DFT results

| compound | symmetry | system | theory | remark | result |
|---|---|---|---|---|---|
| In/Ta co-substituted Pca2₁ HfO<sub>2</sub> (In on 3.12% of cation sites, Ta on 3.12% of cation sites) | - | stress-free, one quasi-random Hf30InTaO64 cell, single domain, axis 1 the long one and 3 along the polarization as counted from fluorite | PBEsol | not checked against measurements | piezoelectric charge coefficient (d33) -2.0 pm/V; piezoelectric charge coefficient (d31) -3.1 pm/V; piezoelectric charge coefficient (d32) -1.7 pm/V; piezoelectric charge coefficient (d15) -2.7 pm/V; piezoelectric charge coefficient (d24) 7.5 pm/V; d<sub>33,f</sub> with in-plane substrate clamping, along c -3.49 pm/V |
| the gas-phase dissociative electron attachment e⁻ + NbOF3 → NbF3 + O⁻ | - | - | r2SCAN-D4//ωB97X-D3(BJ) | not checked against measurements; a ground state's spin is unsure | thermochemical threshold E<sub>th</sub>(0 K) 6.43 eV |
| diamond cubic Si | - | O<sub>i</sub>-Se<sub>Si</sub>, net spin 1 μB at charge +1 and 0 μB at charge 0 | HSE06 | such values missed their lab check | free-to-bound emission linewidth at 0 K (electron capture in charge state +1) 0.06 eV; photoluminescence linewidth at 0 K for recombination of a valence-band hole with the defect in charge state 0 0.06 eV |
| gas-phase dissociation SiH(NHtBu)⁻ → SiH⁻ + NHtBu | - | - | ωB97M-V//ωB97X-D3(BJ) | not checked against measurements; more diffuse functions might bind the anion more; the ion is at best metastable | fragmentation energy at 0 K 3.16 eV |
| gaseous PtI3⁺ | - | triplet, rearranged, cation of: platinum triiodide | B2GP-PLYP-D3(BJ)//ωB97X-D3(BJ) | the singlet is spin-contaminated, so the true gap is probably about twice this; a ground state's spin is unsure | ΔE<sub>elec</sub>(singlet − triplet) 0.03 eV |
| bare Mo(110) | - | C atom (in C2H5N; bonded to 3 H and N) of the adsorbed product of the step NMe2* → MeN=CH2* + H* (earlier: NMe2 is adsorbed alone), coverage 0.89 per nm² | r2SCAN on r2SCAN+rVV10 geometries | the product may have lower forms | ground-state Bader charge of C 0.34 e; QTAIM charge of C in the presence of the core hole, including the hole's charge -0.78 e; Bader electrons gained by the adsorbate upon core-hole creation (overestimates the charge transfer) 0.51 |
| freestanding (112)-oriented tetragonal ZrO<sub>2</sub> (P42/nmc) thin film with a thickness of 8 cation layers | - | indexed on a 3.6 × 3.6 × 5.2 Å cell, with 1 NH3 taken up on each face per 37 Å² cell | r2SCAN+rVV10 | not checked against measurements; it may have no barrier to the lower form; sensitive to the arrangement of H; only metastable | effective coordination number (ECoN) of cation layer 7 from the higher-vacuum-level surface 6.1; effective coordination number (ECoN) of cation layer 8 from the higher-vacuum-level surface 5.7 |
| amorphous SiO<sub>2</sub> surface with 4.1 OH groups per nm² | - | band of the symmetric Si-Cl stretch of Cl bonded to Si (one mode per cell) at the reacting site after the step O-H* + Si2Cl6 → O-Si(SiCl3)Cl2* + HCl (SiCl3 = trichlorosilyl), 1.5 nm² cell | r2SCAN+rVV10 | one small patch, and a learned potential made the glass; the product may have lower forms; less sure, as it couples to atoms that were held | relative contribution of the named vibration to the band 74 % |
| gas-phase DEA channel RuBr<sub>2</sub>(CO)<sub>4</sub> + e⁻ → RuBr<sub>2</sub>(CO)<sub>3</sub>⁻ + CO | - | - | r2SCAN-D4//ωB97X-D3(BJ) | not checked against measurements | thermochemical threshold E<sub>th</sub>(0 K) -1.69 eV |
| Ga<sub>2</sub>O<sub>3</sub> glass | - | reaction Ga-O + H2O → Ga-OH + H-O of one molecule with one Ga-O bond, at one 1.79 Å bond picked for a low product, with the attacked Ga bonded to 4 O, and the leaving O to 2 Ga at an angle of 103° to the bond | r2SCAN+rVV10 | barely checked against measurements; a learned potential made the glass; other bonds change too; probably about 0.2 eV too low, to judge by coupled cluster on molecules; the search is unsure in glasses with a metal; the attacked bond doesn't fully break | energy of the transition state with respect to the separated reactants (free molecule and glass) -0.40 eV |
| Y in place of Hf paired with a vacancy of O at the 180° domain wall on (010) in polar orthorhombic (Pca21) HfO2 | - | with the tetragonal pattern kept and the polar layers in register, charge +1, defect at (0, 0, 0) and (0.25, -0.25, 0.25) of the non-polar parent's cell, 3-fold O site, one defect per 53 Å² of wall, wall moving with oxygen staying in its cation tetrahedron | HSE06 on r2SCAN+rVV10 geometries | not checked against measurements | domain-wall motion barrier without the defect, for the same wall area 0.254 eV |
| Co | P63/mmc | interstitial F at the prismatic ⟨a⟩ edge dislocation, Burgers vector 1/3⟨11-20⟩, line along [0001], glide plane (1-100), one defect per 8.2 Å of line | RPBE | - | nearest-neighbor distance of F at the dislocation core 2.11 angstrom; local magnetic moment of F at the dislocation core (Hirshfeld partitioning) 0.11 μB; distance of the lowest-energy site from the dislocation core centre 1.3 angstrom; excess Voronoi cell volume at its preferred segregation site in the solute-free core 5.4 % |
| half-Heusler LiInSn | F-43m | - | PBEsol + Boltzmann transport with electron-phonon scattering | the same calculation in r2SCAN missed its lab check | ρ<sub>ph</sub>(295 K) 21.2 micro-ohm cm; phonon-limited electron mean free path at 295 K, calculated as ρλ divided by the phonon-limited resistivity 41.8 nm |
| gas-phase ligand-exchange reaction Rh(CH<sub>2</sub>CHCH<sub>2</sub>)<sub>3</sub> + SiH<sub>2</sub>Cl<sub>2</sub> → RhH(CH<sub>2</sub>CHCH<sub>2</sub>)<sub>2</sub> + SiHCl<sub>2</sub>CH<sub>2</sub>CHCH<sub>2</sub> | - | - | ωB97M-V//ωB97X-D3(BJ) | not checked against measurements; part of the path wasn't followed, so the barrier may be higher | singlet TS enthalpy relative to isolated reactants (T = 298 K) 73.6 kJ mol⁻¹ |
| SrAuSi<sub>3</sub> | I4mm | r2SCAN structure | r2SCAN+SOC | - | mean Fermi velocity v<sub>F</sub> 9.89 ×10⁵ m/s |
| β-SiC | - | Fe<sub>Si</sub>, neutral, 1e20 defects/cm³ | r2SCAN + T-matrix and Boltzmann transport | this method missed its lab check; may not be converged in the phonon mesh | lattice thermal conductivity κ<sub>L</sub> at 200 K 458 W/m·K; lattice thermal conductivity κ<sub>L</sub> at 400 K 217 W/m·K; lattice thermal conductivity κ<sub>L</sub> at 600 K 148 W/m·K |
| RP-phase Sr<sub>4</sub>Ti<sub>3</sub>O<sub>10</sub> | - | stress-free, space group Cmce, the ideal Ruddlesden-Popper cell's axes a ≤ b, single domain at 0 K and fixed strain | PBEsol | the same calculation in r2SCAN+rVV10 missed its lab check; the soft mode is very sensitive to the pseudopotentials | b-axis relative permittivity between −1 and +1 MV/cm 172; electric-field-induced polarisation in the b direction under 1 MV/cm 15.17 μC cm⁻²; stored energy density U under an electric field of 1 MV/cm along b 5.17 J/cm³ |
| reaction CHBrI<sub>2</sub>(g) + e⁻ → CHI<sub>2</sub>⁻(g) + Br(g) | - | - | CCSD(T)//ωB97X-D3(BJ) | not checked against measurements | thermochemical threshold E<sub>th</sub>(0 K) 0.52 eV |
| polar o-HfO<sub>2</sub> with 3.12% of the cations replaced by Mg and 1.56% of the O sites left vacant as compensation | - | (111) film at -1% biaxial strain, one quasi-random Hf31MgO63 cell, uniform polarization reversal with the polar and spacer layers swapping roles | r2SCAN | the same calculation in r2SCAN+rVV10 missed its lab check; another path to the same state is lower; real films switch at far lower fields | forward intrinsic coercive field (maximum-slope estimate from the switching path) 12.9 MV/cm; backward intrinsic coercive field (maximum-slope estimate from the switching path) 9.2 MV/cm |
| HfO<sub>2</sub>/SiO<sub>2</sub>/Si<sub>0.75</sub>Ge<sub>0.25</sub>(001) (channel strained to Si) | - | O atom (bonded to 2 Si at 1.61 to 1.63 Å with an angle of 147°; 2.6 Å into the amorphous SiO2 from the Si0.75Ge0.25/SiO2 interface at the channel's lower face) in a stack | HSE06 | one small model of the interface; the alloy is an ordered stand-in | q<sub>IAO</sub>(O) in the ground state -0.92 e |
| zinc-blende AlAs | F-43m | interstitial Si | DD-RSH-CAM | a lower state may be missing; a charge may not be stable; the guest may have taken a host atom's site; this method missed its lab check | (4+/2+) transition level above the valence band 0.19 eV; (4+/2+) transition level below the conduction band 2.04 eV |
| In-Ga-O in the amorphous phase (In:Ga at. ratio 1:5) | - | Ga atom (neighbours O at 1.89, 1.90, 1.96, 1.97 and 2.05 Å; nearest metal Ga at 2.89 Å), defect-free, quenched sample 1 | r2SCAN | not checked against measurements; a learned potential made the glass | initial-state Ga 1s core-level binding energy shift relative to the Ga average in the defect-free film -0.06 eV |
| isolated slab with 6 metal-atom layers built from bulk ferroelectric Pca21 Hf<sub>0.5</sub>Zr<sub>0.5</sub>O<sub>2</sub> in the (100) orientation | - | polar axis c, Hf and Zr in alternate planes, 1×2 cell, bare, doped with 2 Y for Hf and 1 O vacancy per 51 Å² cell, dopants in the outermost cation layer at the face with the lower vacuum level before doping | r2SCAN on r2SCAN+rVV10 geometries | the same calculation in r2SCAN+rVV10 missed its lab check; the doped film is only metastable; the doped film is only metastable with the dopants in the middle | Y seg. energy vs. mid-slab position (favourable when negative) -0.434 eV per Y |
| aqueous conversion of [In(NH3)2(H2O)4]³⁺ (octahedral, singlet) to [In(NH3)2(H2O)5]³⁺ (pentagonal bipyramidal, singlet) | - | balanced by liquid water | ωB97M-V/SMD//B3LYP-D4 with no outer waters | not checked against measurements | ΔG⦵ at 25 °C 9.5 kJ mol⁻¹ |